{"compound": "bare Pt(111)", "system": "Si atom (in C3H9Si; bonded to 3 C, and to Pt of the surface) of the adsorbed product of the step SiHMe3 → SiMe3* + H*, coverage 0.94 per nm²", "method": "r2SCAN ΔSCF on r2SCAN+rVV10 geometries", "remark": "its lab check passed, but had no case like this; the program warned about the relaxation's electronic state; the product may have lower forms", "binding energy of the Si 2p3/2 photoemission line (zero at the Fermi level, calibrated using one measured line) [eV]": 98.99}
{"compound": "bare a-Al₂O₃", "system": "Si atom (in ClH2Si; bonded to 2 H and Cl, and to O of the surface) of reacted SiH2Cl2 (split into ClH2Si (on O) and Cl (on Al)), coverage 0.90 × 10¹⁴ cm⁻²", "method": "PBEsol ΔSCF on r2SCAN+rVV10 geometries", "remark": "its lab check passed, but had no case like this; one small patch, and a learned potential made the glass; other products may be lower", "Si 2p3/2 binding energy (referenced to the vacuum level of the adsorbate-free surface, calibrated to one measured line) [eV]": 108.00}
{"compound": "Si(110), with one H on each top Si atom", "system": "surface Si atom (bonded to H and 2 Si, and to O of the adsorbate; 0.2 Å above the adsorbate-free surface's top heavy atom; one of 2 alike) beside reacted N2O (split into N2 (with no bond to the surface) and O (on Si)), coverage 0.80 per nm²", "method": "PBEsol ΔSCF on r2SCAN+rVV10 geometries", "remark": "other products may be lower", "Si 2p3/2 binding energy (referenced to the vacuum level of the adsorbate-free surface, calibrated to one measured line) [eV]": 104.92, "EB(Si 2p3/2) − EB(substrate Si 2p3/2) [eV]": 0.89}
{"compound": "(3OH + H₂O)/AlN(0001) with one adsorbate on each top-layer Al", "system": "Si atom (in ClH2Si; bonded to 2 H and Cl, and to O of the surface) of reacted SiH2Cl2 (split into ClH2Si (on O) and Cl (with no bond to the surface)), coverage 1.00 × 10¹⁴ cm⁻²", "method": "PBEsol ΔSCF on r2SCAN+rVV10 geometries", "remark": "its lab check passed, but had no case like this; the slab has an unscreened polarization field; the surface is metastable, as it has a lower form; the slab's own field lowers the top's lines by roughly 0.55 eV against the substrate's; other products may be lower", "Si 2p3/2 binding energy (referenced to the vacuum level of the adsorbate-free surface, calibrated to one measured line) [eV]": 106.25}